Relaxed structures from a DFT study of these cases:
- a Ga vacancy with added H near the interface of amorphous SiO2 on β-Ga2O3(-201)
- a Ga vacancy near the interface of amorphous SiO2 on β-Ga2O3(-201)

They can include metastable forms and reference structures, such as a clean host or a free molecule. Learned potentials proposed many of the starting structures, and made any amorphous part.

A periodic cell (Ga59HO156Si33, charge +1, net moment 1 μB), relaxed in r2SCAN:
249
Lattice="10.5862 0 0 0.3246 10.5813 0 0 0 27.0751" pbc="T T T"
Ga 4.122 6.839 0.306
Ga 8.016 0.596 0.376
Ga 10.285 2.895 0.635
Ga 1.782 4.768 0.688
O 9.802 1.114 0.849
O 3.537 5.169 0.858
O 5.844 7.171 0.918
O 8.072 9.396 0.903
O 1.446 3.036 1.128
O 8.995 6.539 1.061
O 2.089 0.333 1.23
Ga 6.401 8.838 1.322
O 10.786 8.888 1.274
O 6.968 1.635 1.431
O 3.062 8 1.397
O 4.139 2.379 1.485
O 6.318 4.479 1.478
O 5.16 10.109 1.534
O 9.101 3.857 1.596
O 0.87 5.971 1.714
Ga 4.579 4.09 2.223
Ga 0.176 0.08 2.277
Ga 5.338 1.211 2.345
Ga 7.465 3.236 2.312
Ga 6.607 6.109 2.346
Ga 9.061 8.458 2.271
Ga 2.495 2.093 2.406
Ga 1.511 7.546 2.438
Ga 3.549 9.605 2.42
Ga 9.722 5.462 2.539
O 7.226 8 2.99
O 0.813 1.523 3.321
O 1.736 9.311 3.34
O 9.549 10.054 3.271
O 3.008 3.674 3.412
O 5.111 5.674 3.42
O 10.074 7.29 3.421
O 3.51 0.738 3.467
O 5.801 2.868 3.469
O 7.984 5.324 3.467
O 6.376 0.103 3.662
O 8.545 2.288 3.675
O 4.553 8.542 3.706
O 0.153 4.397 3.764
O 2.349 6.548 3.823
Ga 8.052 0.607 4.159
Ga 10.251 2.688 4.185
Ga 1.877 4.821 4.236
Ga 4.079 6.871 4.29
Ga 6.219 9.04 4.268
Ga 1.58 9.407 5.226
Ga 3.44 0.917 5.303
Ga 5.609 3.072 5.27
Ga 7.794 5.221 5.302
Ga 9.976 7.313 5.276
O 5.11 1.402 5.904
O 7.291 3.555 5.887
O 9.477 5.661 5.923
O 1.058 7.768 5.889
O 3.242 9.83 5.889
O 0.078 0.029 5.996
O 7.904 0.713 6.049
O 8.759 8.484 6.019
O 2.287 2.129 6.075
O 10.117 2.813 6.065
O 4.46 4.243 6.105
O 1.728 4.916 6.109
O 6.601 6.4 6.06
O 6.04 9.146 6.104
O 3.9 7.023 6.151
Ga 0.718 1.556 7.044
Ga 9.414 10.045 7.005
Ga 6.125 0.353 7.124
Ga 8.315 2.463 7.07
Ga 2.92 3.653 7.116
Ga 10.532 4.529 7.086
Ga 5.084 5.763 7.134
Ga 2.132 6.648 7.098
Ga 7.223 7.908 7.109
Ga 4.274 8.78 7.148
O 9.523 1.222 8.062
O 1.146 3.312 8.127
O 0.579 6.058 8.119
O 2.721 8.184 8.15
O 7.654 9.674 8.075
O 6.803 1.863 8.202
O 8.974 3.944 8.17
O 3.329 5.411 8.178
O 5.509 7.55 8.177
O 10.428 8.963 8.24
O 4.895 10.329 8.153
O 1.7 0.491 8.315
O 3.924 2.586 8.397
O 6.085 4.706 8.371
O 8.232 6.801 8.355
Ga 9.96 7.263 8.695
Ga 1.531 9.389 8.822
Ga 3.382 0.916 8.933
Ga 5.604 3.036 9.001
Ga 7.778 5.105 8.963
Ga 9.358 1.391 9.888
Ga 7.501 9.846 9.926
Ga 1.018 3.473 9.979
Ga 3.224 5.521 10.035
Ga 5.449 7.676 10.044
O 9.223 10.277 10.385
O 0.437 1.823 10.532
O 7.181 8.129 10.502
O 2.697 3.852 10.62
O 9.878 7.373 10.588
O 4.887 6.04 10.661
O 1.388 9.417 10.684
O 6.042 0.368 10.832
O 3.14 1.004 10.787
O 10.39 4.599 10.803
O 7.551 4.94 10.781
O 1.993 6.689 10.787
H 8.925 7.295 10.829
O 4.244 8.87 10.763
O 5.485 3.18 10.861
O 8.333 2.259 11.245
Ga 2.671 8.242 11.646
Ga 10.263 9.217 11.579
Ga 1.453 0.823 11.827
Ga 0.388 6.131 11.784
Ga 8.849 4.137 11.871
Ga 5.921 4.925 11.858
Ga 4.779 10.448 11.855
Ga 6.434 1.893 12.016
Ga 3.641 2.844 12.019
O 8.64 8.654 12.394
O 10.423 0.193 12.617
O 2.93 10.001 12.616
O 4.751 1.524 12.788
O 9.152 5.801 12.8
O 0.668 7.887 12.772
Ga 9.122 1.405 12.905
O 1.984 2.309 12.911
O 4.274 4.452 12.855
O 1.437 5.108 13.011
O 6.569 6.402 13.034
O 3.566 7.286 13.055
O 6.891 3.588 13.156
O 5.68 9.328 13.164
O 7.477 0.757 13.334
O 9.713 3.079 13.283
Ga 7.458 9.549 13.45
Ga 3.094 5.621 13.601
Ga 0.846 3.501 13.748
Ga 5.279 7.617 13.687
Si 8.125 6.471 13.954
Si 0.387 7.912 14.396
O 7.534 8.004 14.608
Si 6.919 3.857 14.809
O 9.502 7.29 14.757
O 0.763 9.39 14.897
O 7.763 5.234 15.004
O 1.387 6.841 15.057
O 4.908 7.27 15.41
O 7.591 2.556 15.515
O 5.432 4.005 15.493
O 0.71 4.128 15.457
O 9.201 0.415 15.593
O 3.072 5.239 15.613
Si 1.398 5.48 15.946
Si 0.423 10.453 16.079
O 1.103 1.144 16.259
Si 8.057 1.287 16.392
O 3.134 2.861 16.37
Si 4.106 4.145 16.387
Si 4.871 8.066 16.781
O 3.915 9.402 16.804
O 6.814 0.379 16.899
O 6.387 8.502 17.182
Si 2.057 2.035 17.264
O 0.884 5.895 17.386
O 0.463 9.545 17.401
O 8.883 1.739 17.694
O 4.392 4.612 17.911
O 4.22 7.173 17.98
Si 6.731 9.83 18.027
O 3.014 1.099 18.141
O 8.069 4.152 18.171
O 1.234 2.952 18.32
Si 3.789 10.153 18.256
O 9.102 6.447 18.717
Si 4.823 5.928 18.805
O 6.426 6.117 18.779
Si 10.72 6.276 18.776
O 5.328 10.165 18.825
Si 8.415 2.736 18.861
Si 0.969 9.22 18.911
O 7.975 9.574 19.034
Si 7.859 5.474 19.091
O 2.555 9.486 19.091
O 0.743 7.669 19.27
O 7.048 2.192 19.55
Si 0.581 3.452 19.735
O 0.501 5.067 19.764
O 10.542 10.117 19.813
O 9.674 2.838 19.864
O 4.268 5.917 20.322
Si 9.001 9.824 20.275
O 7.856 4.987 20.631
O 8.119 0.483 21.125
Si 6.933 1.563 21.055
O 1.383 3.05 21.052
O 5.492 0.869 21.282
O 9.102 8.574 21.301
O 3.31 10.286 21.717
Si 4.364 5.605 21.933
Si 7.272 4.367 22.015
O 3.54 2.307 22.147
O 7.301 2.75 22.079
Si 4.131 0.823 22.158
O 5.708 4.738 22.157
Si 2.328 3.339 22.329
O 3.005 4.806 22.328
O 0.884 8.794 22.531
Si 9.823 8.666 22.76
Si 2.162 9.783 22.816
O 4.495 6.89 22.917
O 8.252 4.932 23.158
O 1.183 0.59 23.296
O 9.284 10.015 23.498
O 9.313 7.356 23.567
O 4.537 0.532 23.695
O 1.475 3.098 23.714
O 3.059 9.2 24.024
Si 8.261 6.231 24.122
O 6.723 6.648 24.249
Si 0.929 1.725 24.392
Si 5.213 7.191 24.374
O 5.526 8.773 24.643
Si 4.402 9.903 24.643
O 9.937 1.611 24.755
Si 9.007 0.25 24.891
O 8.719 5.806 25.599
O 4.281 6.684 25.581
O 7.687 0.726 25.663
O 1.68 1.427 25.816
O 9.938 9.703 25.913
O 4.094 10.471 26.132
O 0.246 7.227 26.311
O 1.818 9.371 26.341
Si 2.271 0.169 26.669
O 10.722 4.636 26.716
Si 0.384 8.78 26.692
Si 9.793 6.042 26.756

A periodic cell (Ga59HO156Si33, charge +2), relaxed in r2SCAN:
249
Lattice="10.5862 0 0 0.3246 10.5813 0 0 0 27.0751" pbc="T T T"
Ga 4.123 6.834 0.308
Ga 8.016 0.598 0.371
Ga 10.293 2.893 0.618
Ga 1.783 4.772 0.68
O 9.797 1.119 0.856
O 3.54 5.164 0.874
O 5.848 7.168 0.914
O 8.073 9.403 0.912
O 1.448 3.045 1.141
O 8.999 6.533 1.058
O 2.088 0.353 1.227
Ga 6.399 8.84 1.303
O 10.787 8.888 1.271
O 6.961 1.651 1.422
O 3.061 8.001 1.385
O 4.148 2.393 1.513
O 6.32 4.482 1.501
O 5.16 10.118 1.513
O 9.104 3.856 1.583
O 0.874 5.977 1.708
Ga 4.564 4.123 2.248
Ga 0.175 0.082 2.275
Ga 7.487 3.233 2.326
Ga 9.064 8.463 2.272
Ga 5.354 1.195 2.362
Ga 2.473 2.088 2.418
Ga 6.625 6.134 2.356
Ga 1.498 7.562 2.43
Ga 3.549 9.61 2.401
Ga 9.727 5.461 2.538
O 7.23 7.996 2.984
O 0.815 1.52 3.331
O 1.746 9.322 3.329
O 9.559 10.05 3.275
O 3.014 3.672 3.419
O 5.115 5.682 3.41
O 10.075 7.288 3.415
O 3.532 0.757 3.454
O 5.807 2.877 3.466
O 7.985 5.306 3.46
O 6.397 0.098 3.646
O 8.557 2.278 3.668
O 4.565 8.545 3.676
O 0.16 4.388 3.751
O 2.352 6.544 3.8
Ga 8.071 0.596 4.178
Ga 10.258 2.686 4.206
Ga 1.875 4.824 4.245
Ga 4.077 6.886 4.283
Ga 6.224 9.039 4.264
Ga 1.582 9.429 5.224
Ga 3.448 0.938 5.305
Ga 5.623 3.086 5.285
Ga 7.806 5.229 5.309
Ga 9.98 7.329 5.277
O 5.13 1.407 5.879
O 7.312 3.555 5.872
O 9.493 5.667 5.908
O 1.076 7.771 5.855
O 3.258 9.84 5.854
O 0.083 0.047 5.992
O 6.609 6.416 6.039
O 8.764 8.502 6.007
O 7.918 0.721 6.051
O 2.292 2.15 6.063
O 10.123 2.82 6.073
O 4.467 4.265 6.088
O 1.731 4.926 6.107
O 3.9 7.035 6.13
O 6.047 9.159 6.09
Ga 9.423 10.056 7.022
Ga 6.138 0.364 7.125
Ga 0.731 1.565 7.061
Ga 8.331 2.471 7.088
Ga 2.925 3.673 7.121
Ga 10.54 4.542 7.102
Ga 5.09 5.787 7.133
Ga 2.137 6.663 7.098
Ga 7.227 7.926 7.105
Ga 4.278 8.8 7.138
O 9.536 1.226 8.082
O 1.155 3.317 8.132
O 0.582 6.079 8.112
O 5.504 7.554 8.145
O 2.721 8.207 8.118
O 7.661 9.681 8.073
O 4.901 10.351 8.124
O 6.808 1.878 8.18
O 8.98 3.966 8.16
O 3.336 5.431 8.165
O 10.45 8.965 8.221
O 1.73 0.492 8.299
O 8.247 6.809 8.335
O 3.95 2.607 8.362
O 6.108 4.718 8.351
Ga 9.969 7.281 8.716
Ga 1.545 9.401 8.844
Ga 3.403 0.944 8.933
Ga 5.621 3.052 8.987
Ga 7.791 5.122 8.966
Ga 9.405 1.35 9.928
Ga 7.493 9.816 9.943
Ga 1.035 3.439 9.998
Ga 3.229 5.55 10.033
Ga 5.441 7.669 10.028
O 9.222 10.242 10.385
O 0.488 1.782 10.549
O 7.161 8.094 10.46
O 2.713 3.874 10.596
O 4.914 6.013 10.625
O 9.88 7.354 10.598
O 4.221 8.87 10.681
O 1.367 9.422 10.679
O 6.024 0.37 10.806
O 3.196 1.09 10.763
O 5.55 3.182 10.847
O 10.41 4.583 10.814
O 7.582 4.936 10.789
O 2.026 6.729 10.79
H 8.931 7.298 10.86
O 8.364 2.241 11.257
Ga 10.278 9.221 11.617
Ga 2.689 8.308 11.716
Ga 0.449 6.133 11.75
Ga 1.522 0.747 11.884
Ga 8.873 4.093 11.884
Ga 5.914 4.918 11.87
Ga 4.702 10.429 11.852
Ga 6.471 1.864 11.999
Ga 3.615 2.848 11.991
O 8.729 8.658 12.471
O 10.441 0.198 12.637
O 2.963 9.982 12.639
O 4.763 1.542 12.752
O 4.273 4.435 12.841
O 9.118 5.794 12.793
O 0.709 7.862 12.771
O 1.999 2.31 12.908
Ga 9.14 1.386 12.975
O 1.453 5.105 13.008
O 6.565 6.373 13.002
O 3.642 7.265 13.044
O 5.704 9.318 13.073
O 6.898 3.578 13.151
O 7.472 0.748 13.327
O 9.725 3.074 13.306
Ga 7.48 9.521 13.432
Ga 3.116 5.627 13.606
Ga 5.345 7.641 13.743
Ga 0.868 3.493 13.755
Si 8.08 6.498 13.957
Si 0.374 7.886 14.384
O 7.364 7.973 14.565
O 9.487 7.239 14.701
Si 6.911 3.853 14.806
O 0.707 9.359 14.911
O 7.743 5.238 14.995
O 1.381 6.827 15.056
O 4.843 7.254 15.437
O 7.582 2.555 15.516
O 5.423 4 15.483
O 0.713 4.118 15.46
O 9.197 0.432 15.577
O 3.068 5.231 15.615
Si 1.395 5.47 15.953
Si 0.41 10.448 16.078
O 1.1 1.134 16.247
Si 8.051 1.287 16.393
O 3.133 2.85 16.364
Si 4.103 4.135 16.388
Si 4.827 8.059 16.807
O 3.875 9.392 16.825
O 6.812 0.368 16.895
O 6.353 8.494 17.179
Si 2.048 2.031 17.254
O 0.876 5.891 17.39
O 0.448 9.562 17.413
O 8.883 1.733 17.692
O 4.389 4.604 17.912
O 4.198 7.165 18.013
Si 6.716 9.825 18.02
O 3.002 1.103 18.145
O 8.085 4.153 18.175
O 1.227 2.955 18.305
Si 3.767 10.157 18.27
O 9.099 6.449 18.733
Si 4.819 5.912 18.816
O 6.421 6.107 18.777
Si 10.717 6.274 18.783
O 5.314 10.162 18.821
Si 8.427 2.734 18.861
Si 0.95 9.226 18.922
O 7.955 9.553 19.028
Si 7.857 5.471 19.095
O 2.534 9.502 19.115
O 0.738 7.67 19.271
O 7.054 2.194 19.542
Si 0.589 3.447 19.73
O 0.503 5.062 19.77
O 10.513 10.111 19.826
O 9.683 2.828 19.869
O 4.271 5.895 20.336
Si 8.97 9.808 20.276
O 7.838 4.982 20.637
Si 6.911 1.565 21.04
O 1.417 3.038 21.035
O 8.066 0.455 21.129
O 5.444 0.915 21.239
O 9.08 8.558 21.304
O 3.28 10.307 21.724
Si 4.356 5.593 21.945
Si 7.26 4.356 22.018
O 7.29 2.739 22.077
Si 4.121 0.823 22.16
O 5.698 4.729 22.187
O 3.518 2.299 22.264
Si 2.306 3.343 22.346
O 2.992 4.806 22.348
O 0.867 8.8 22.536
Si 9.808 8.657 22.755
Si 2.141 9.791 22.82
O 4.492 6.884 22.932
O 8.24 4.922 23.165
O 1.163 0.587 23.331
O 9.257 10.002 23.5
O 9.311 7.347 23.574
O 4.609 0.454 23.66
O 1.407 3.118 23.708
O 3.051 9.2 24.021
Si 8.258 6.222 24.119
O 6.724 6.655 24.264
Si 0.877 1.745 24.392
Si 5.203 7.162 24.391
Si 4.39 9.897 24.647
O 9.885 1.618 24.749
O 5.478 8.733 24.757
Si 8.976 0.245 24.882
O 8.715 5.795 25.601
O 4.27 6.615 25.59
O 7.655 0.707 25.668
O 1.611 1.465 25.837
O 9.928 9.715 25.918
O 4.062 10.544 26.102
O 0.245 7.232 26.308
O 1.813 9.389 26.342
Si 2.24 0.204 26.656
O 0.143 4.637 26.712
Si 9.794 6.042 26.745
Si 0.378 8.787 26.684

A periodic cell (Ga59HO156Si33, charge +2), relaxed in r2SCAN:
249
Lattice="10.5862 0 0 0.3246 10.5813 0 0 0 27.0751" pbc="T T T"
Ga 4.114 6.824 0.305
Ga 8.009 0.584 0.372
Ga 10.285 2.878 0.616
Ga 1.775 4.757 0.673
O 9.79 1.104 0.854
O 3.532 5.15 0.862
O 5.839 7.155 0.91
O 8.066 9.389 0.912
O 1.443 3.028 1.131
O 8.992 6.518 1.056
O 2.08 0.337 1.227
Ga 6.391 8.827 1.302
O 10.78 8.87 1.27
O 6.953 1.639 1.419
O 3.051 7.987 1.383
O 4.14 2.38 1.512
O 6.31 4.467 1.497
O 5.153 10.105 1.513
O 9.094 3.844 1.575
O 0.865 5.964 1.699
Ga 4.553 4.113 2.243
Ga 0.169 0.07 2.273
Ga 7.481 3.221 2.325
Ga 9.056 8.451 2.275
Ga 5.348 1.181 2.363
Ga 2.463 2.076 2.416
Ga 6.615 6.121 2.353
Ga 1.482 7.553 2.426
Ga 3.542 9.596 2.401
Ga 9.718 5.448 2.538
O 7.222 7.979 2.98
O 0.808 1.51 3.327
O 1.74 9.312 3.325
O 9.553 10.038 3.271
O 3.004 3.664 3.408
O 5.099 5.67 3.4
O 10.069 7.274 3.413
O 3.525 0.748 3.451
O 5.801 2.865 3.463
O 7.973 5.286 3.453
O 6.391 0.082 3.643
O 8.552 2.264 3.661
O 0.157 4.371 3.738
O 4.558 8.531 3.672
O 2.338 6.532 3.792
Ga 8.065 0.583 4.175
Ga 10.251 2.674 4.208
Ga 1.865 4.81 4.246
Ga 4.064 6.873 4.28
Ga 6.22 9.022 4.263
Ga 1.577 9.425 5.218
Ga 3.44 0.931 5.303
Ga 5.618 3.078 5.282
Ga 7.802 5.218 5.305
Ga 9.973 7.319 5.283
O 1.078 7.763 5.839
O 3.255 9.831 5.849
O 5.123 1.398 5.874
O 7.307 3.543 5.867
O 9.49 5.652 5.889
O 0.079 0.048 5.976
O 7.912 0.715 6.045
O 6.607 6.407 6.03
O 8.752 8.5 5.984
O 2.286 2.148 6.052
O 10.115 2.819 6.071
O 4.465 4.256 6.085
O 1.727 4.919 6.104
O 3.886 7.021 6.123
O 6.039 9.146 6.085
Ga 9.422 10.045 7.01
Ga 6.137 0.353 7.109
Ga 0.724 1.565 7.054
Ga 8.327 2.469 7.089
Ga 2.919 3.667 7.117
Ga 10.524 4.549 7.111
Ga 5.09 5.782 7.127
Ga 2.122 6.654 7.102
Ga 7.234 7.909 7.105
Ga 4.281 8.782 7.126
O 9.532 1.222 8.068
O 1.148 3.311 8.126
O 0.562 6.086 8.097
O 5.493 7.535 8.129
O 2.721 8.199 8.111
O 7.652 9.674 8.052
O 4.9 10.339 8.124
O 6.804 1.864 8.179
O 8.966 3.966 8.162
O 3.336 5.416 8.16
O 10.455 8.957 8.192
O 1.732 0.492 8.283
O 8.253 6.816 8.345
O 3.952 2.599 8.358
O 6.113 4.714 8.353
Ga 9.968 7.287 8.809
Ga 1.542 9.399 8.825
Ga 3.403 0.936 8.934
Ga 5.626 3.046 8.985
Ga 7.794 5.141 8.982
Ga 9.39 1.325 9.912
Ga 7.465 9.826 9.907
Ga 1.022 3.422 9.99
Ga 3.258 5.51 10.027
Ga 5.423 7.651 10.006
O 9.202 10.22 10.357
O 0.465 1.769 10.545
O 7.085 8.147 10.497
O 2.706 3.845 10.586
O 4.934 5.989 10.625
O 10.058 7.413 10.609
O 4.226 8.864 10.694
O 1.419 9.464 10.667
O 6.019 0.364 10.826
O 3.19 1.078 10.763
O 5.544 3.166 10.848
O 10.397 4.571 10.793
O 7.567 4.902 10.805
O 2.103 6.706 10.803
O 8.352 2.216 11.251
Ga 10.267 9.112 11.52
Ga 0.44 6.165 11.666
H 8.065 8.193 11.716
Ga 2.691 8.298 11.727
Ga 1.493 0.69 11.846
Ga 8.883 4.077 11.875
Ga 5.909 4.901 11.894
Ga 4.713 10.415 11.876
Ga 6.469 1.857 12.013
Ga 3.6 2.812 11.984
O 8.633 8.636 12.424
O 10.404 0.11 12.592
O 2.969 9.974 12.65
O 4.764 1.532 12.765
O 4.248 4.417 12.831
O 9.085 5.772 12.808
O 0.735 7.87 12.778
Ga 9.152 1.346 12.923
O 1.974 2.276 12.887
O 1.418 5.106 12.967
O 6.562 6.364 13.035
O 3.641 7.252 13.058
O 5.696 9.321 13.138
O 6.879 3.556 13.165
O 7.489 0.727 13.344
O 9.719 3.039 13.287
Ga 7.462 9.528 13.538
Ga 3.081 5.613 13.581
Ga 0.857 3.485 13.723
Ga 5.329 7.628 13.755
Si 8.069 6.463 13.998
Si 0.39 7.861 14.378
O 7.398 7.958 14.616
O 9.504 7.19 14.686
Si 6.899 3.818 14.821
O 0.69 9.332 14.926
O 7.731 5.203 15.026
O 1.401 6.805 15.05
O 0.707 4.104 15.433
O 7.573 2.524 15.53
O 5.409 3.961 15.489
O 4.866 7.232 15.455
O 9.171 0.381 15.602
O 3.064 5.202 15.611
Si 1.392 5.447 15.946
Si 0.392 10.417 16.094
O 1.075 1.108 16.254
Si 8.036 1.256 16.408
O 3.113 2.82 16.364
Si 4.086 4.103 16.387
Si 4.825 8.035 16.828
O 3.87 9.366 16.839
O 6.789 0.345 16.907
O 6.344 8.469 17.216
Si 2.028 2.003 17.256
O 0.858 5.867 17.378
O 0.442 9.532 17.429
O 8.87 1.7 17.706
O 4.371 4.57 17.913
O 4.181 7.131 18.018
Si 6.7 9.808 18.044
O 2.978 1.076 18.151
O 8.079 4.124 18.179
O 1.209 2.932 18.305
Si 3.754 10.133 18.283
O 9.084 6.426 18.725
Si 4.804 5.877 18.816
O 6.407 6.071 18.773
Si 10.702 6.249 18.775
O 5.299 10.15 18.841
Si 8.417 2.707 18.871
Si 0.944 9.196 18.935
O 7.946 9.544 19.045
Si 7.846 5.445 19.093
O 2.527 9.471 19.13
O 0.728 7.639 19.275
O 7.043 2.172 19.554
Si 0.575 3.425 19.73
O 0.486 5.039 19.762
O 10.511 10.085 19.84
O 9.672 2.802 19.879
O 4.26 5.863 20.337
Si 8.967 9.792 20.288
O 7.83 4.963 20.637
O 1.406 3.024 21.036
O 8.073 0.443 21.143
Si 6.91 1.545 21.054
O 5.448 0.886 21.257
O 9.071 8.538 21.313
O 3.279 10.285 21.728
Si 4.35 5.573 21.947
Si 7.255 4.339 22.02
O 7.284 2.723 22.087
Si 4.115 0.805 22.164
O 3.513 2.283 22.245
O 5.693 4.712 22.192
Si 2.301 3.326 22.344
O 2.986 4.789 22.355
O 0.863 8.778 22.539
Si 9.804 8.638 22.762
Si 2.136 9.771 22.822
O 4.486 6.868 22.927
O 8.236 4.907 23.164
O 1.155 0.568 23.327
O 9.256 9.984 23.505
O 9.307 7.33 23.582
O 4.587 0.454 23.673
O 1.407 3.096 23.708
O 3.044 9.182 24.025
Si 8.252 6.206 24.12
O 6.716 6.639 24.263
Si 0.875 1.724 24.39
Si 5.198 7.151 24.384
Si 4.382 9.882 24.65
O 5.478 8.723 24.741
O 9.883 1.601 24.751
Si 8.971 0.231 24.885
O 8.703 5.776 25.603
O 4.262 6.614 25.585
O 7.649 0.695 25.667
O 1.613 1.442 25.833
O 9.918 9.701 25.924
O 4.058 10.514 26.112
O 0.235 7.216 26.304
O 1.803 9.37 26.342
Si 2.235 0.183 26.657
O 10.723 4.621 26.707
Si 9.786 6.025 26.743
Si 0.369 8.77 26.684
